CsKPuF6 (P-31c) by r2SCAN+U => ΔHf -3.51 eV/atom
Y8MgS4 (I4/m) by r2SCAN+rVV10 (remark: metallic, and in good metals electrons carry most of the heat) => Pugh's ductility index (B/G) 1.62, longitudinal speed of sound 5.18 km/s, vt 3.01 km/s, Debye-averaged speed of sound 3.34 km/s, Debye temperature 338 K, minimum lattice thermal conductivity 0.72 W/mK
MgPt7Bi2P2 (I4/mmm) by DFT-r2SCAN => avg. Bader charge (Mg) 1.67 e, avg. Bader charge (Pt) -0.52 e, avg. Bader charge (Bi) 0.68 e, avg. Bader charge (P) 0.31 e
Li2IrCuH6 (P-3m1) by DFT-r2SCAN => Ir–H nearest-neighbor distance 1.67 angstrom, Cu–H nearest-neighbor distance 1.97 angstrom, Li–H nearest-neighbor distance 2.12 angstrom
Ni5GeO4(BO3)2 (Pmc2_1) by r2SCAN+U => volume per atom 9.3 Å³/atom
Sr2MgReO6 (C2/m) by DFT-r2SCAN => ρ 6.53 g/cm^3
Rb2CrBr6 (Fm-3m) by r2SCAN+U+rVV10 => Cr–Br nearest-neighbor distance 2.50 angstrom, Rb–Br nearest-neighbor distance 3.64 angstrom
K3LuGe2O7 (P63/mmc) by DFT-HSE06 => theoretical energy gap 4.83 eV
Sr2EuRhO6 (P2_1/c) by DFT-r2SCAN => site-projected magnetic moment of Eu 5.92 Bohr magnetons, site-projected magnetic moment of Rh -0.92 Bohr magnetons
Zr2TaRu5B2 (P4/mbm) by DFT-r2SCAN => number of 4d electrons per zirconium atom in filled states 2.8, Zr 4d-band center vs. EF (occupied states) -2.60 eV, number of 5d electrons per tantalum atom in filled states 3.7, Ta 5d-band center vs. EF (occupied states) -2.90 eV, number of 4d electrons per ruthenium atom in filled states 7.3, Ru 4d-band center vs. EF (occupied states) -2.70 eV
Cu2HfTe2S (C2/m) by r2SCAN shifted to the HSE06 gap => theoretical onset energy in excess of the band gap Eg 0.20 eV, photon energy at which the direct absorption coefficient reaches 10 μm⁻¹ 1.99 eV, optical absorption coefficient for vertical transitions at a wavelength of 589 nm 13 per μm, photovoltaic efficiency limit of a 0.5 μm film from direct optical transitions 25.8 %
Y6IrS4 (Cmcm) by DFT-r2SCAN => Js 0.020 T, spin polarization ratio at the Fermi level 0.0 %